DFT results

According to DFT (PBEsol), perovskite CaTiO₃ with 5 Ti replaced by Sn in a supercell of 8 formula units (one SQS realization, zero-stress geometry, s.g. P1, a ≤ b ≤ c in pseudocubic notation) (remark: the same calculation in PBEsol on the r2SCAN+rVV10 structure missed its lab check) has an electronic dielectric constant along a of 4.79, an ε∞ (E ∥ b) of 4.84 and an ε∞ along c of 4.79.
According to scalar-relativistic r2SCAN, an isolated neutral He–Ga atom pair (lowest-energy electronic solution found) has an E(next) − E(lowest) for the electron configurations found at R = 2.8 Å of 0.24 eV.
At the RPBE//rev-vdW-DF2 level, the reaction RuO(cymene)* → Ru(cymene)* + O* on Ru(10-15) (cymene: p-cymene) (remark: a bond is so stretched that an adsorbate may be little more than its pieces; the barrier may be far too high, as the path may not begin at the reactant's lowest pose) shows an ETS − EIS, with the adsorbed reactant as initial state of 0.45 eV.
According to r2SCAN meta-GGA, a pair made of a Si atom occupying a Ga lattice site and a N interstitial in hexagonal GaN (charge 0, Cs symmetry, local vibrational mode: the 2nd highest of 11) has a proportion of the vibrational mode's kinetic energy localised on the nitrogen of the defect of 0.61, a fraction of the mode's kinetic energy on one N atom 1.45 Å from the defect N atom of 0.23, a proportion of the vibrational mode's kinetic energy localised on the silicon of the defect of 0.12 and a tilt of the defect N atom's oscillation direction away from the c-axis of 68 degrees.